Compound & Symmetry & Case & Theory & Remark & Result & measured \\
\hline
free-standing (001) slab of polar orthorhombic (Pca21) Hf$_{0.5}$Zr$_{0.5}$O$_2$ with 6 cation layers & - & polar c axis, alternating Hf and Zr planes, 1 H$_2$O adsorbed on each surface per 26 Å² cell, surfaces labeled by the as-cut polarization & HSE06 on r2SCAN+rVV10 geometries & not checked against measurements; the film left that phase as it relaxed, and what it became depends on the search & surface excess energy per unit area relative to the parent crystal and gaseous H$_2$O at 0 K, averaged over both sides 0.384 J/m2; relative energy (references: bulk monoclinic P21/c and free H$_2$O, 0 K) 172.8 meV per cation & - \\
oxygen interstitial close to the amorphous HfO$_2$/amorphous In$_2$O$_3$ interface & - & 1.1 Å into the amorphous In2O3 from interface 2, bonded to 2 In + 1 O at charge +2, bonded to 1 Hf + 3 In at charge -2 & DFT-HSE06 & one site in one model; a metastable level; the glass itself may hold the carrier; includes a wider rearrangement of the stack; the defect moves or rebonds away from this site; not converged with the cell's size; its depth differs with its charge; this method missed its lab check; includes rebonding & vertical transition level relative to the a-In$_2$O$_3$ valence band maximum, q = +1 → 0 3.08 eV; reorganisation energy released in charge state 0 after vertical charge transition from +1 2.40 eV; ΔQ (+1/0) 39.9 amu^½ Å & - \\
vapor-phase conversion of Pt(CH$_2$CHCH$_2$)$_2$ into PtH(CH$_2$CHCH$_2$)$_2$(SiCl$_3$) via SiHCl$_3$ oxidative addition & - & - & transition-state theory with Eckart tunneling on r2SCAN-D4//ωB97X-D3(BJ) & the same calculation in ωB97M-V missed its lab check on rates; may be far slower at low pressure & log₁₀ of the rate coefficient in cm³ molecule⁻¹ s⁻¹ at 100 °C in the high-pressure limit -19.5; log₁₀ of the rate coefficient in cm³ molecule⁻¹ s⁻¹ at 200 °C in the high-pressure limit -18.6; log₁₀ of the rate coefficient in cm³ molecule⁻¹ s⁻¹ at 300 °C in the high-pressure limit -18.0; log₁₀ of the rate coefficient in cm³ molecule⁻¹ s⁻¹ at 400 °C in the high-pressure limit -17.6 & - \\
pristine Si(100) in the p(2×2) buckled-dimer reconstruction after an uptake of 8.5 Cl atoms nm⁻² & - & recoil ejection of Cl from the surface, kick along the outward normal to the Cl atom, which has 1 Cl-Si bond to the surface and is outermost, 1.18 nm² cell at 0 K, one trajectory after a recoil of 4.509 eV, the departing fragment being the kicked atoms with any ligands that hung on them, less any that have broken away & r2SCAN molecular dynamics & may be off, as the trajectory didn't conserve energy well & out-of-plane kinetic energy of the departing fragment at 306.46 fs 0.10 eV & - \\
amorphous indium gallium zinc oxide with an atomic ratio of In:Ga:Zn = 3:1:1 & - & In atom (bonded to 5 O; 2.76 Å from the defect) at an O vacancy holding one H (charge +1; as H on metal; the missing O was bonded to 1 In and 2 Ga; nearest metals Ga at 1.9 Å, Ga at 2.2 Å, In at 2.8 Å, In at 3.4 Å and In at 3.5 Å) & LAK on r2SCAN geometries & such values missed their lab check, which had only other elements; a learned potential made the glass & C_Q(¹¹⁵In) 284 MHz & - \\
product complex of the gas-phase protolysis TaCp(CO)4 + CH3OH → Ta(CH3O)(CO)4 + CpH & - & total electron spin 0 & ωB97X-D3(BJ) & - & H-C bond distance (bond that forms during the reaction) 1.10 Å; Mayer bond order of the H–C bond formed in the reaction 0.91 & - \\
tin-doped Hf$_{0.5}$Zr$_{0.5}$O$_2$ in the polar Pca2_1 phase, Sn on 6.25% of cation sites & - & lattice-matched to the polar phase's (001) plane under -2% biaxial strain, own minimum-energy orientation, cation disorder from a single Hf$_{15}$Zr$_{15}$Sn$_2$O$_{64}$ SQS & r2SCAN+rVV10 & not checked against measurements & calculated bandgap (counting any defect levels) 4.34 eV & - \\
IrO$_2$ (iridium oxide) & P4$_2$/mnm & I interstitial defect (I$_{i}$), minimum-energy I site, neighbors: 3 O and 1 Ir, with Ir dislodged from host lattice sites & DFT-r2SCAN & rough, from a coarse k-mesh & defect relaxation volume 25.0 Å^3 & - \\
initially bare Ag(111), after adsorbing 27.8 O per nm² & - & 0.86 nm² cell & r2SCAN+rVV10 & a rebuilt layer, which a real surface needn't reach; from a provisional projection; the slab may be too thin & ⟨ICOHP⟩ of intact Ag–Ag back bonds, before modification, surface Ag sites taking up 2 added O -0.60 eV; mean ICOHP of the intact Ag–Ag back bonds after modification, for surface Ag bonded to 2 added O -0.36 eV & - \\
Zn-doped rock-salt MgO (4 Zn replacing Mg in 16 formula units) & - & one quasi-random cell, stress-free, space group Fmm2, pseudocubic axes a ≤ b ≤ c & DFT (LDA) & the same calculation in PBEsol on the r2SCAN+rVV10 structure missed its lab check & optical relative permittivity parallel to a 3.51; bb component of the electronic dielectric tensor 3.51; high-frequency relative permittivity parallel to the c axis 3.55 & - \\
near-interface Hf-O bond (regular, non-defective) in the HfSiO$_4$/Si(001) stack & - & 1.4 Å into the amorphous HfSiO4 from interface 1, the upper (001) face of Si against HfSiO4, total charge 0, reaction: Hf-O + H2O → Hf-OH + H-O & HISS & one path at one site in one model; the bonds that change differ from those named; not checked against measurements & energy change from the isolated neutral site and gaseous H$_2$O to the initial state -0.12 eV; transition-state energy relative to the isolated neutral site and gas-phase H$_2$O 1.54 eV; energy change from the isolated neutral site and gaseous H$_2$O to the final state 1.15 eV & - \\
beta-Ga$_2$O$_3$ & - & vacancy–Li defect pair (Vac$_{O}$–Li$_{Ga}$), charge +2, spin 1, on the Ga site with 4 O at a mean 1.84 Å and the O site with 3 Ga at a mean 1.91 Å, about Cs symmetry, nucleus: Ga with 6 O at 1.94 to 2.12 Å, 3.45 Å from the atom with the most spin, mean of 2 alike & DFT-HSE06 & the isotropic part lacks core polarization & smallest-magnitude principal value of the ⁶⁹Ga hyperfine tensor -5.75 MHz; gallium-69 hyperfine parameter along the principal axis of second-strongest coupling -6.31 MHz; ⁶⁹Ga principal hyperfine coupling constant (largest in magnitude) -6.50 MHz & - \\
Ni(CH$_2$CHCH$_2$)$_2$* → Ni(CH$_2$CHCH$_2$)(CH$_2$CHCH)* + H* on Ni-precovered Al/Ni-terminated NiAl(110) (22.4 Ni/nm²) & - & supercell area of 0.94 nm² & harmonic transition-state theory on rev-vdW-DF2 & this method missed its lab check on clean surfaces' barriers; the surface itself rearranges; the layer rearranges into a higher form than its reference, and a lower one may exist; an adsorbed state may be short-lived; may be too fast, as any rise to the separated fragments isn't counted & lg(k$_{fwd}$/s⁻¹) at 200 °C 3.3; lg(k$_{fwd}$/s⁻¹) at 300 °C 4.8; lg(k$_{fwd}$/s⁻¹) at 400 °C 5.9 & - \\
amorphous Ga-Zn oxide (Ga:Zn = 1:2) & - & Ga atom (bonded to 4 O; 3.98 Å from the defect) at an O vacancy (charge +2; the missing O was bonded to 1 Ga and 2 Zn; nearest metals Zn at 1.7 Å, Ga at 2.6 Å, Zn at 3.1 Å, Zn at 3.2 Å and Ga at 3.3 Å) & HSE06 on r2SCAN geometries & such values missed their lab check; a learned potential made the glass & quadrupole interaction constant C_Q of the ⁷¹Ga nucleus 14.2 MHz & - \\
WSe$_2$ (tungsten selenide) & - & recoil event initiated on the tungsten sublattice, 2H phase, Se coordination 6, 150 atoms, 0 K, r2SCAN+rVV10 a and c, Miller-Bravais recoil direction [-0.32 1 -0.68 -0.47], 16° from the nearest bond, impact parameter 0.7 Å relative to the Se atom 2.4 Å ahead, one trajectory, recoil energy 29.7 eV & PBEsol on r2SCAN geometries & not checked against measurements & highest potential energy of any trajectory frame, referenced to the ideal crystal 21.45 eV & - \\
3C-SiC & F-43m & Si-site Rh (Rh$_{Si}$), 3C polytype, charge -1, spin 1, about Cs symmetry, nucleus: C with 3 Si at 1.84 to 1.87 Å and 1 Rh at 2.02 Å, 2.02 Å from the atom with the most spin, the higher in isotropic coupling's size of 2 such & PBEsol on HSE06 geometries & the ground state is unsure & ¹³C isotropic hyperfine parameter a$_{iso}$ 0.31 MHz; b(¹³C) (where A∥ = a + 2b) 3.51 MHz; spin-up minus spin-down electron count in the atom's Voronoi cell 0.089 electrons & - \\
hydroxylated α-Al$_2$O$_3$ (0001) facet with bridge-bonded OH at a surface concentration of 15.3/nm² & - & O atom (bonded to C and Al; accepting an H bond from O; one of 3 alike) of intact adsorbed Al(OMe)3, coverage 0.73 × 10¹⁴ cm⁻² & PBEsol ΔSCF on r2SCAN+rVV10 geometries & not checked against measurements & core-level O 1s binding-energy shift (relative to O bonded to C and Al in gaseous Al(OMe)3) -1.57 eV & - \\
the gas-phase protolysis RuCl3F + HF → RuCl2F2 + HCl & - & - & transition-state theory with Eckart tunneling on CCSD(T)//ωB97X-D3(BJ) & the same calculation in ωB97M-V missed its lab check on rates; a ground state's spin is unsure; needs a change of spin, so may be far slower; another path, which needs no crossing of spins, may set the rate; its basis overbinds saddles with such heavy atoms, so the barrier is probably too low & log10 of the rate constant in cm³ molecule⁻¹ s⁻¹ (100 °C, quintet path, high-pressure limit) -16.8; log10 of the rate constant in cm³ molecule⁻¹ s⁻¹ (200 °C, quintet path, high-pressure limit) -15.9; log10 of the rate constant in cm³ molecule⁻¹ s⁻¹ (300 °C, quintet path, high-pressure limit) -15.3; log10 of the rate constant in cm³ molecule⁻¹ s⁻¹ (400 °C, quintet path, high-pressure limit) -14.8 & - \\
wurtzite GaN & P63mc & Be on Ga's site next to Fe on Ga's site, charge 0, spin 3, about C1 symmetry, nucleus: Ga with 4 N at 1.94 to 1.96 Å, 3.22 Å from the atom with the most spin & DFT-HSE06 & a state with opposed spins is lower; not HSE06's ground state; the isotropic part lacks core polarization & gallium-69 contact hyperfine constant 5.80 MHz; ⁶⁹Ga anisotropic hyperfine parameter b (A∥ = a + 2b) 0.82 MHz & - \\
the reaction cyclo[CH2CH2CH2CH2CH2]* → cyclo[CH2CH2CH2CH2CH]* + H* on Al/Cu-terminated θ-CuAl2(101) & - & - & rev-vdW-DF2 & - & carbon-hydrogen distance in the activated complex (bond being broken) 1.68 Å; ν‡ (magnitude of the imaginary frequency, fixed slab) 809 1/cm; Bader charge on the adsorbate in the transition state (net) -0.58 e; ZPE correction to the forward barrier -0.18 eV & - \\
a shorted capacitor of polar (Pca21) Hf0.5Zr0.5O2 (001) between W(110) electrodes & - & 8 cation planes thick, ordered alloy, bcc W strained to fit the film, abrupt single-domain model, polarization counted from cubic fluorite, with 1/6 O removed for each outermost cation at its top interface, polarized toward the top interface & RPBE on r2SCAN+rVV10 geometries & not checked against measurements & E$_z$ in the film (+z along the out-of-plane polarization) 1.8 MV/cm & - \\
C-type Y$_2$O$_3$ & - & O–O defect pair (O$_{i}$–O$_{i}$), charge -2, C1 symmetry, local vibrational mode: the 3rd highest of 4 & DFT-r2SCAN & its lab check passed, but had no case like this; may lie within the host's longitudinal optical band & harmonic vibrational wavenumber 642 1/cm; harmonic mode frequency ω (¹⁸O/¹⁸O defect instead of ¹⁶O/¹⁶O) 637 1/cm; harmonic vibrational frequency with one ¹⁶O atom 2.65 Å from the defect's O replaced by ¹⁸O 638 1/cm & - \\
bare Ru(10-10) substrate & - & ordered monolayer of the amine C4H11N (R-NH2 → RNH2*, R = butyl) & r2SCAN+rVV10 on rev-vdW-DF2 geometries & this kind of calculation missed its lab check & more stable of the coverages 3.49 and 4.36 by energy per molecule 3.49 molecules/nm² & - \\
interstitial Si near the interface of Si4O5N2 on Si(001) & - & 1.6 Å into the Si from interface 1, bonded to 1 N + 1 O + 1 Si at charge +2, bonded to 2 Si at charge -1 & TASK & one site in one model; a metastable level in HSE06; the defect moves or rebonds away from this site; its depth differs with its charge; the same calculation in HSE06 missed its lab check & thermodynamic transition level ε(+2/+1) relative to the Si valence band maximum 0.06 eV & - \\
aqueous conversion of [Hf(C6H4NO2)(OH)3(H2O)2] (capped octahedral, singlet, ligand bound by 1 carboxyl O and 1 ring N) to [Hf(C6H4NO2)(OH)3(H2O)] (octahedral, singlet, ligand bound by 1 carboxyl O and 1 ring N) & - & balanced by liquid water; ligand, in any protonation state: picolinate & LC-ωPBE-D3(BJ)/SMD//B3LYP-D4 with no outer waters & not checked against measurements & standard Gibbs free energy change at 25 °C -24.5 kJ/mol & - \\
a-In-Zn-O (cation ratio In:Zn = 5:1) & - & Zn atom (bonded to 5 O; 3.59 Å from the defect) at interstitial H (charge -1; as H on metal; nearest metals In at 1.9 Å, In at 2.0 Å, In at 2.9 Å, Zn at 3.1 Å and Zn at 3.4 Å) & LAK on r2SCAN geometries & such values missed their lab check; a learned potential made the glass; usually not the lowest form at this charge & ⁶⁷Zn NMR quadrupolar coupling parameter C_Q 11.9 MHz & - \\
near-interface oxygen vacancy in a-HfO$_2$/a-Al$_2$O$_3$ & - & a-Al$_2$O$_3$ side, 0.1 Å from interface 1, local coordination 1 Al + 2 Hf & DFT-HSE06 & one site in one model; this method missed its lab check & isotropic Al-27 hyperfine coupling constant of the atom with the largest spin density, charge state +1 476.5 MHz & - \\
Ta & Im-3m & dissolved Y & optB86b-vdW on r2SCAN geometries & the same calculation in r2SCAN missed its lab check on differences between solutes; may not be converged with the cell's size; this route is in doubt & Q$_{vac}$ (equilibrium, from the most stable site) 3.15 eV & - \\
Rh & Fm-3m & (430) surface, unreconstructed (110) vicinal & r2SCAN+rVV10 on rescaled PBEsol geometries & not checked against measurements; run without spin, though a magnetic state lies lower & work function Φ 4.61 eV & Rh (fcc, Fm-3m): work function = 4.8 eV (photoelectric) \\
exchange reaction NbH$_2$F$_3$(g) + SiH$_4$(g) → NbH$_3$F$_2$(g) + SiH$_3$F(g) & - & - & transition-state theory with Eckart tunneling on ωB97M-V//ωB97X-D3(BJ) & not checked against measurements & log₁₀ of the rate coefficient in cm³ molecule⁻¹ s⁻¹ at 100 °C in the high-pressure limit -18.7; log₁₀ of the rate coefficient in cm³ molecule⁻¹ s⁻¹ at 200 °C in the high-pressure limit -17.6; log₁₀ of the rate coefficient in cm³ molecule⁻¹ s⁻¹ at 300 °C in the high-pressure limit -16.8; log₁₀ of the rate coefficient in cm³ molecule⁻¹ s⁻¹ at 400 °C in the high-pressure limit -16.2 & - \\
Zr(CH$_3$O) adsorbed on Si-terminated ZrSi$_2$(021) (c < a < b) & - & - & rev-vdW-DF2 & - & Bader charge on the adsorbate (net) 0.96 e; work function shift on adsorption at 1 adsorbate per 0.92 nm² -0.70 eV; highest adsorbate normal-mode frequency (harmonic approximation) 2984 1/cm & - \\
a-Ga-Zn-O (cation ratio Ga:Zn = 5:1) & - & O atom (bonded to 3 Ga and 1 Zn; to 2 Ga and 1 Zn without the defect; 3.51 Å from the defect) at interstitial H (charge -1; as a hydroxyl; nearest metals Ga at 2.4 Å, Ga at 2.5 Å, Ga at 2.9 Å, Ga at 3.0 Å and Ga at 3.2 Å) & LAK on r2SCAN geometries & such values missed their lab check; a learned potential made the glass; metals trap two of the electrons; includes a lasting rearrangement of the glass & C_Q(¹⁷O) -2.47 MHz & - \\